[PBEsol] In3GaSe3S, 2D sheet, +0.75% biaxial strain in its plane: average nearest-neighbor distance = 2.526 angstrom, geometric thickness (center to center of the outermost atoms) = 5.204 angstrom, shortest bond length from Se to its first coordination sphere = 2.505 angstrom, maximum distance from Se to its first-shell neighbors = 2.684 angstrom
[PBE] zinc-blende Si0.5Ge0.5 (F-43m), +2.4% biaxial strain in the (110) plane, other dimensions held: average nearest-neighbor distance = 2.458 angstrom, shortest bond length from Si to its first coordination sphere = 2.458 angstrom, maximum distance from Si to its first-shell neighbors = 2.480 angstrom
[PBE] Zr2VS4Se2, 2D sheet: average nearest-neighbor distance = 2.497 angstrom, geometric thickness (center to center of the outermost atoms) = 3.151 angstrom, unit-cell edge length a = 3.613 angstrom, lattice parameter b = 18.61 angstrom, average distance from the Zr site to its 6 nearest neighbors = 2.614 angstrom
[LDA] PtAgPb (Imma), +2.25% shear strain between [010] and [100]: average nearest-neighbor distance = 2.794 angstrom, shortest bond length from Pb to its first coordination sphere = 3.004 angstrom, maximum distance from Pb to its first-shell neighbors = 3.452 angstrom
[PBE] YCl3, sheet, +0.75% biaxial strain in its plane: average nearest-neighbor distance = 2.660 angstrom, geometric thickness (center to center of the outermost atoms) = 2.996 angstrom, shortest bond length from Cl to its first coordination sphere = 2.660 angstrom, maximum distance from Cl to its first-shell neighbors = 2.660 angstrom
[rVV10] PbAs2Se2Te2 (R-3m), on the lattice of PbAs2S2Te2: average nearest-neighbor distance = 2.880 angstrom, average distance from the Se site to its 6 nearest neighbors = 2.960 angstrom
[PBEsol] HfZrMo2N4 (Pmm2), on the lattice of HfZrTi2N4: average nearest-neighbor distance = 2.151 angstrom, average distance from the Mo site to its 6 nearest neighbors = 2.157 angstrom
[PBE] GaAl3B2P6 (Cm), -4.5% biaxial strain in the (100) plane, other dimensions held: average nearest-neighbor distance = 2.096 angstrom, shortest bond length from P to its first coordination sphere = 1.939 angstrom, maximum distance from P to its first-shell neighbors = 2.345 angstrom
[PBE] Cd6Hg2MgZnTe10 (Pm), +2% biaxial strain in the (001) plane, other dimensions held: average nearest-neighbor distance = 2.853 angstrom, shortest bond length from Te to its first coordination sphere = 2.707 angstrom, maximum distance from Te to its first-shell neighbors = 2.929 angstrom
[PBEsol] CoPtNi3Al3 (Pm), +6.75% shear strain between [001] and [010]: average nearest-neighbor distance = 2.399 angstrom, shortest bond length from Pt to its first coordination sphere = 2.549 angstrom, maximum distance from Pt to its first-shell neighbors = 2.771 angstrom
[PBE] delafossite CuInO2 (R-3m), +1.6% biaxial strain in the (10-10) plane, other dimensions held: average nearest-neighbor distance = 1.965 angstrom, shortest bond length from In to its first coordination sphere = 2.227 angstrom, maximum distance from In to its first-shell neighbors = 2.244 angstrom
[PBE] La3YO6 (P3m1), -3% uniaxial strain along [1-100], other dimensions held: average nearest-neighbor distance = 2.353 angstrom, shortest bond length from La to its first coordination sphere = 2.303 angstrom, maximum distance from La to its first-shell neighbors = 2.673 angstrom